Calculated properties

r2SCAN+rVV10 predicts that H2BOF3·H2O (P21/c) has an E(VB) − E(VB−1) of 0.00 eV. r2SCAN+rVV10 predicts that Bi3Ca6P (#14) has an E(VB) − E(VB−1) of 0.05 eV. r2SCAN+rVV10 gives CsTl2AsCl6 (R-3) an E(VB) − E(VB−1) of 0.47 eV. r2SCAN gives CaAl4O7 (calcium dialuminate) (#31) an E(VB) − E(VB−1) of 0.00 eV. r2SCAN predicts that KHgO3C3N3 (#62) has an E(VB) − E(VB−1) of 0.00 eV. r2SCAN+rVV10 predicts that MoO2Cl2·H2O (#31) has an E(VB) − E(VB−1) of 0.00 eV. r2SCAN gives Pb2NbO8Se2Cl (#4) an E(VB) − E(VB−1) of 0.00 eV. r2SCAN+rVV10 predicts that TlHIBr (R3m) has an E(VB) − E(VB−1) of 0.52 eV. r2SCAN predicts that KCrO3F (potassium fluorochromate) (#1) has an E(VB) − E(VB−1) of 0.06 eV. r2SCAN+rVV10 gives SnK2I4 (#65) an E(VB) − E(VB−1) of 0.91 eV. r2SCAN predicts that HgBaCs2F6 (#225) has an E(VB) − E(VB−1) of 0.00 eV. r2SCAN+rVV10 predicts that K2RbTeF (#123) has an E(VB) − E(VB−1) of 0.00 eV. r2SCAN gives ordered Mg0.5Zn0.5S (#33) an E(VB) − E(VB−1) of 0.00 eV. r2SCAN gives Li4GaSbO6 (C2) an E(VB) − E(VB−1) of 0.01 eV. r2SCAN+rVV10 predicts that SrKRbH4 (#107) has an E(VB) − E(VB−1) of 0.27 eV. r2SCAN predicts that Ba2ZnSc(BO3)3 (P-1) has an E(VB) − E(VB−1) of 0.00 eV. r2SCAN predicts that NaMgF3 (Cmcm) has an E(VB) − E(VB−1) of 0.00 eV. r2SCAN+rVV10 gives C5H9Cl2N3 (#14) an E(VB) − E(VB−1) of 0.00 eV. r2SCAN predicts that Cs3Ca2CdF9 (P-3m1) has an E(VB) − E(VB−1) of 0.00 eV. r2SCAN+rVV10 gives C6H7BrO3 (#19) an E(VB) − E(VB−1) of 0.00 eV. r2SCAN+rVV10 predicts that ordered SrTe0.5Se2.5 (#18) has an E(VB) − E(VB−1) of 0.00 eV. r2SCAN predicts that Ta2SrLiO6F (#74) has an E(VB) − E(VB−1) of 0.00 eV. r2SCAN+rVV10 gives Pb2KCs2Cl7 (#139) an E(VB) − E(VB−1) of 0.26 eV. r2SCAN+rVV10 predicts that Li2Ba2SbP (P-6m2) has an E(VB) − E(VB−1) of 0.00 eV.